DFT results

Compound & Case & Method & Remark & Result \\
\hline
O vacancy in low-density a-InGaZnO$_4$ (density 5.24 g/cm³) & mean over samples & r²SCAN + transition-state theory & a learned potential made the glass; not checked against measurements & activation energy of the defect's diffusivity (charge +2, 100 to 400 °C) 1.56 eV \\
H_i in a-In-Ga-Zn-O (In:Ga:Zn = 1:2:1) & 171-atom sample no. 4 & HISS + transition-state theory with r²SCAN prefactors & a learned potential made the glass; the activation energy is too high, to judge by measurements & activation energy of the defect's diffusivity (charge +1, 100 to 400 °C) 1.27 eV; log10 of the diffusivity's Arrhenius prefactor in cm²/s (charge +1, 100 to 400 °C) -1.7 \\